DFT results

When the reaction Ca-O + NH3 → Ca-NH2 + H-O of one molecule with one Ca-O bond in a-CaMgSi$_{2}$O$_{6}$ (at one 2.44 Å bond picked as typical, with the attacked Ca bonded to 5 O, and the leaving O to 1 Si, 1 Mg and 2 Ca at angles of 90°, 95° and 123° to the bond, at the transition state) is calculated with r2SCAN+rVV10 (remark: a learned potential made the glass; other bonds change too; a higher saddle may lie on the way), the Bader effective charge of the Ca being attacked is 1.64 e, the net atomic charge of the leaving O from Bader analysis is -1.52 e, the Bader effective charge of the N atom originating from the molecule is -1.40 e and the Bader charge on the transferred H atom is 0.58 e.